Simulation summary

Within PBEsol+D3(BJ), ICl3 (P-1) is found to have a calculated band-gap energy of 1.70 eV. Within HSE06, Hg$_{2}$MgSe$_{4}$Zn (R3m) (fixed MgHg$_{2}$ZnS$_{4}$ cell) is found to have a calculated band-gap energy of 1.34 eV. Within HSE06+D3(BJ), GeP2O6F2 (P-3) is found to have a calculated band-gap energy of 7.32 eV. Ca2TeF2 (P-3m1) was studied in PBEsol, where its calculated band-gap energy equals 1.44 eV.